When the dissociation of adsorbed MoBr4 into adsorbed MoBr3 and Br on H-precovered Mo(110) (10.7 H atoms per nm²) (simulation cell of 1.12 nm² in the surface plane) is calculated with harmonic transition-state theory on RPBE//rev-vdW-DF2 (remark: it may split as it lands; may be too fast, as any rise to the separated fragments isn't counted), the log₁₀ of the forward rate constant kf (s⁻¹) at 200 °C is 6.3, the log₁₀ of the forward rate constant kf (s⁻¹) at 300 °C is 7.3 and the log₁₀ of the forward rate constant kf (s⁻¹) at 400 °C is 8.1.
We ran harmonic transition-state theory on optB88-vdW//rev-vdW-DF2 on the reaction Ir(CH2CHCH2)(CO)3* + O* → Ir(CH2CCH2)(CO)3* + OH* on Ir(111) precovered with 7.4 O per nm² (simulation cell of 1.61 nm² in the surface plane) (remark: the same calculation in rev-vdW-DF2 missed its lab check on clean surfaces' barriers; a ligand is bound by another atom than usual; an adsorbed state may be short-lived; the barrier may be far too high, as the path may not begin at the reactant's lowest pose; may be too fast, as any rise to the separated fragments isn't counted) and found that its common logarithm of the rate constant of the forward reaction in s⁻¹ per site, at 200 °C and unit coverages is -1.2, its common logarithm of the rate constant of the forward reaction in s⁻¹ per site, at 300 °C and unit coverages is 1.5 and its common logarithm of the rate constant of the forward reaction in s⁻¹ per site, at 400 °C and unit coverages is 3.4.
When adsorbed Rh(acac)(CO)2 → adsorbed Rh(CO)2 + adsorbed acac on Rh(111) pre-covered by CH3 at 6.4 nm⁻² (1.57 nm² cell, acac: acetylacetonate) is calculated with harmonic transition-state theory on rev-vdW-DF2 (remark: this method missed its lab check on clean surfaces' barriers; DFT didn't follow the whole path; may be too fast, as any rise to the separated fragments isn't counted), the log₁₀ of the forward rate constant kf (s⁻¹) at 200 °C is -18.3, the log₁₀ of the forward rate constant kf (s⁻¹) at 300 °C is -13.2 and the log₁₀ of the forward rate constant kf (s⁻¹) at 400 °C is -9.6.
When (CH3)2NNH2* → CH3N(CH2)NH2* + H* on Ru(0001) precovered with 2.9 PF3/nm² (simulation cell of 1.02 nm² in the surface plane) is calculated with harmonic transition-state theory on RPBE//rev-vdW-DF2 (remark: may be too fast, as any rise to the separated fragments isn't counted), the log₁₀ of the forward rate constant kf (s⁻¹) at 200 °C is 5.0, the log₁₀ of the forward rate constant kf (s⁻¹) at 300 °C is 6.4 and the log₁₀ of the forward rate constant kf (s⁻¹) at 400 °C is 7.3.
We ran harmonic transition-state theory on r2SCAN+rVV10//rev-vdW-DF2 on the reaction Hf(HCl)(NH2)CpCl* → Hf(NH2)CpCl* + HCl* on Hf/N-terminated HfN(100) (remark: the same calculation in rev-vdW-DF2 missed its lab check on barriers; a reactant or product has no intact minimum) and found that its log₁₀ of the forward rate constant kf (s⁻¹) at 200 °C is 10.8, its log₁₀ of the forward rate constant kf (s⁻¹) at 300 °C is 11.1 and its log₁₀ of the forward rate constant kf (s⁻¹) at 400 °C is 11.2.
We ran harmonic transition-state theory on r2SCAN+rVV10//rev-vdW-DF2 on the reaction Ni(CH2CHCH2)(Cp)* → Ni(CH2CHCH2)* + (Cp)* on Al/Ni-terminated NiAl(110) precovered with 10.7 H per nm² (simulation cell of 0.94 nm² in the surface plane) (remark: the same calculation in rev-vdW-DF2 missed its lab check on clean surfaces' barriers; a lower path may have been missed; DFT didn't follow the whole path; may be too fast, as any rise to the separated fragments isn't counted) and found that its log₁₀ of the forward rate constant kf (s⁻¹) at 200 °C is 2.1, its log₁₀ of the forward rate constant kf (s⁻¹) at 300 °C is 4.0, its log₁₀ of the forward rate constant kf (s⁻¹) at 400 °C is 5.2 and its log10 of the reactive sticking coefficient at 300 °C, neglecting site blocking by the layer is -7.9.
We ran harmonic transition-state theory on RPBE//rev-vdW-DF2 on MoOBr2* → MoOBr* + Br* on the Si-terminated Mo5Si3(110) surface and found that its log₁₀ of the forward rate constant kf (s⁻¹) at 200 °C is 5.7, its log₁₀ of the forward rate constant kf (s⁻¹) at 300 °C is 7.1, its log₁₀ of the forward rate constant kf (s⁻¹) at 400 °C is 8.0 and its log10 of the reverse rate coefficient in s⁻¹ per surface site at 300 °C, for unit coverages of the reacting species is 5.1.
We ran harmonic transition-state theory on rev-vdW-DF2 on the reaction AlH(Me-amd)* → AlH* + Me-amd* on Al-terminated Ni2Al3(10-11) (Me-amd: N,N'-dimethylacetamidinate) (remark: this method missed its lab check on barriers) and found that its log₁₀ of the forward rate constant kf (s⁻¹) at 200 °C is 6.0, its log₁₀ of the forward rate constant kf (s⁻¹) at 300 °C is 7.4, its log₁₀ of the forward rate constant kf (s⁻¹) at 400 °C is 8.4 and its log10 of the reverse rate coefficient in s⁻¹ per surface site at 300 °C, for unit coverages of the reacting species is 5.4.
We ran harmonic transition-state theory on r2SCAN+rVV10//rev-vdW-DF2 on the reaction RuF5* + Si* → RuF4* + SiF* on Ru/Si-terminated CsCl-type RuSi(110) precovered with 14.4 Si per nm² (simulation cell of 0.97 nm² in the surface plane) (remark: the same calculation in rev-vdW-DF2 missed its lab check on clean surfaces' barriers; an adsorbed state may be short-lived; it may split as it lands; the surface itself rearranges; the barrier may be far too high, as the path may not begin at the reactant's lowest pose; the path may rise further; only an estimate, as no saddle converged; may be too fast, as any rise to the separated fragments isn't counted) and found that its common logarithm of the rate constant of the forward reaction in s⁻¹ per site, at 200 °C and unit coverages is -0.2, its common logarithm of the rate constant of the forward reaction in s⁻¹ per site, at 300 °C and unit coverages is 2.1 and its common logarithm of the rate constant of the forward reaction in s⁻¹ per site, at 400 °C and unit coverages is 3.8.
We ran harmonic transition-state theory on r2SCAN+rVV10//rev-vdW-DF2 on surface AlH(CH3)2 splitting into AlH(CH3) and CH3, all adsorbed, on Al/Sc-terminated Al3Sc(111) precovered with 8.6 CH3 per nm² (simulation cell of 1.16 nm² in the surface plane) (remark: the same calculation in rev-vdW-DF2 missed its lab check on clean surfaces' barriers) and found that its log₁₀ of the forward rate constant kf (s⁻¹) at 200 °C is -4.4, its log₁₀ of the forward rate constant kf (s⁻¹) at 300 °C is -1.8, its log₁₀ of the forward rate constant kf (s⁻¹) at 400 °C is -0.1 and its log10 of the reactive sticking coefficient at 300 °C, neglecting site blocking by the layer is -13.8.
When fluorine transfer from adsorbed SiF2CH3 to the Si-terminated HfSi(210) surface (b < c < a setting) to form adsorbed SiFCH3 is calculated with harmonic transition-state theory on rev-vdW-DF2 (remark: this method missed its lab check on barriers), the log₁₀ of the forward rate constant kf (s⁻¹) at 200 °C is 10.8, the log₁₀ of the forward rate constant kf (s⁻¹) at 300 °C is 11.2, the log₁₀ of the forward rate constant kf (s⁻¹) at 400 °C is 11.4 and the log10 of the reverse rate coefficient in s⁻¹ per surface site at 300 °C, for unit coverages of the reacting species is 9.3.
We ran harmonic transition-state theory on RPBE//rev-vdW-DF2 on the reaction cod* → cyclo[CH2CH2CHCHCH2CHCHCH]* + H* on Al/Cu-terminated θ-CuAl2(101) (cod: 1,5-cyclooctadiene) (remark: the reactant is unbound in this method, so this means little) and found that its log₁₀ of the forward rate constant kf (s⁻¹) at 200 °C is 1.7, its log₁₀ of the forward rate constant kf (s⁻¹) at 300 °C is 3.5 and its log₁₀ of the forward rate constant kf (s⁻¹) at 400 °C is 4.8.
We ran harmonic transition-state theory on r2SCAN+rVV10//rev-vdW-DF2 on the reaction Mo((CH3)3CN)2(N(CH3)2)2* → Mo((CH3)3CN)2(CH3NCH2)(N(CH3)2)* + H* on Si-terminated tetragonal MoSi2(112) precovered with 4.8 Cl per nm² (simulation cell of 1.65 nm² in the surface plane) (remark: the same calculation in rev-vdW-DF2 missed its lab check on clean surfaces' barriers; the surface itself rearranges; the layer rearranges into a higher form than its reference, and a lower one may exist; may be too fast, as any rise to the separated fragments isn't counted) and found that its log₁₀ of the forward rate constant kf (s⁻¹) at 200 °C is -6.5, its log₁₀ of the forward rate constant kf (s⁻¹) at 300 °C is -3.5 and its log₁₀ of the forward rate constant kf (s⁻¹) at 400 °C is -1.4.
When Al(C2H5)Br* → Al(C2H5)* + Br* on D0₂₃-ZrAl3(110), Al-terminated is calculated with harmonic transition-state theory on RPBE//rev-vdW-DF2, the log₁₀ of the forward rate constant kf (s⁻¹) at 200 °C is 11.9, the log₁₀ of the forward rate constant kf (s⁻¹) at 300 °C is 12.0, the log₁₀ of the forward rate constant kf (s⁻¹) at 400 °C is 12.1 and the log10 of the reverse rate coefficient in s⁻¹ per surface site at 300 °C, for unit coverages of the reacting species is 10.5.
We ran harmonic transition-state theory on optB88-vdW//rev-vdW-DF2 on the reaction Ni(CH3CH(CH2)NC(CH3)NCH(CH3)CH3)* → Ni* + CH3CH(CH2)NC(CH3)NCH(CH3)CH3* on Ni/Si-terminated NiSi(010) (axes b < a < c) (remark: the same calculation in rev-vdW-DF2 missed its lab check on barriers; the barrier may be too low, as DFT didn't follow the whole path) and found that its log₁₀ of the forward rate constant kf (s⁻¹) at 200 °C is 0.6, its log₁₀ of the forward rate constant kf (s⁻¹) at 300 °C is 2.7, its log₁₀ of the forward rate constant kf (s⁻¹) at 400 °C is 4.2 and its log10 of the reverse rate coefficient in s⁻¹ per surface site at 300 °C, for unit coverages of the reacting species is 2.5.
When decomposition of adsorbed CH3N(CH)CH to adsorbed CH3NCH and adsorbed CH on the Pt(111) surface is calculated with harmonic transition-state theory on optB88-vdW//rev-vdW-DF2 (remark: the same calculation in rev-vdW-DF2 missed its lab check on barriers), the log₁₀ of the forward rate constant kf (s⁻¹) at 200 °C is 3.2, the log₁₀ of the forward rate constant kf (s⁻¹) at 300 °C is 5.1, the log₁₀ of the forward rate constant kf (s⁻¹) at 400 °C is 6.5 and the log10 of the reverse rate coefficient in s⁻¹ per surface site at 300 °C, for unit coverages of the reacting species is 0.4.
When the surface step SiH3N(CH3)2* → N(CH3)2* + SiH3* on Si-terminated C54-TiSi2(111) with a preadsorbed CH3CH(CH3)O coverage of 4.4 nm⁻² (simulation cell of 1.36 nm² in the surface plane) is calculated with harmonic transition-state theory on optB88-vdW//rev-vdW-DF2 (remark: the same calculation in rev-vdW-DF2 missed its lab check on clean surfaces' barriers; the surface itself rearranges; the layer rearranges into a lower form than its reference; an adsorbed state may be short-lived; it may split as it lands; the layer has a lower arrangement that the search missed; counts from the reactant's rearranged layer; the top may be too high, as its layer is in a higher form than the reactant's; the search may have missed a lower arrangement of the layer; may be too fast, as any rise to the separated fragments isn't counted), the log₁₀ of the forward rate constant kf (s⁻¹) at 200 °C is -23.0, the log₁₀ of the forward rate constant kf (s⁻¹) at 300 °C is -17.3 and the log₁₀ of the forward rate constant kf (s⁻¹) at 400 °C is -13.3.
We ran harmonic transition-state theory on r2SCAN+rVV10//rev-vdW-DF2 on the reaction SiCl4* → SiCl3* + Cl* on Si-terminated CoSi2(111) precovered with 3.6 CO per nm² (simulation cell of 1.12 nm² in the surface plane) (remark: the same calculation in rev-vdW-DF2 missed its lab check on clean surfaces' barriers; may be too fast, as any rise to the separated fragments isn't counted) and found that its log₁₀ of the forward rate constant kf (s⁻¹) at 200 °C is -2.5, its log₁₀ of the forward rate constant kf (s⁻¹) at 300 °C is 0.2, its log₁₀ of the forward rate constant kf (s⁻¹) at 400 °C is 2.0 and its log10 of the reactive sticking coefficient at 300 °C, neglecting site blocking by the layer is -11.6.
When the reaction Al(CH3CH(CH2)CH3)(Cp)* → Al(Cp)* + CH3CH(CH2)CH3* on Al-terminated γ-TiAl(110) is calculated with harmonic transition-state theory on r2SCAN+rVV10//rev-vdW-DF2 (remark: the same calculation in rev-vdW-DF2 missed its lab check on barriers; no saddle, as the path falls straight to the products; the slab's lower magnetic state isn't used), the log₁₀ of the forward rate constant kf (s⁻¹) at 200 °C is 10.8, the log₁₀ of the forward rate constant kf (s⁻¹) at 300 °C is 11.1, the log₁₀ of the forward rate constant kf (s⁻¹) at 400 °C is 11.2 and the log10 of the reverse rate coefficient in s⁻¹ per surface site at 300 °C, for unit coverages of the reacting species is 9.8.